First-principles data

[r²SCAN ΔSCF] InGaZnO4 (P2/m), Mg on Zn's site next to interstitial H, Ga and Zn ordered in rows, charge +1, atom: O with 1 H at 0.97 Å, 1 Ga at 1.95 Å, 1 Mg at 2.02 Å and 1 Zn at 2.10 Å, 1.0 Å from the defect (remark: such values missed their lab check): oxygen 1s core-electron binding energy minus its value at the same site in the defect-free lattice = 2.41 eV, O 1s core-level binding energy shift relative to the average over O sites in the perfect crystal = 2.48 eV, initial-state component of the oxygen 1s XPS chemical shift, referenced to the same crystallographic site in the defect-free host = 1.63 eV, ΔEB(O 1s) due to final-state effects (vs. the same site in the pristine host) = 0.78 eV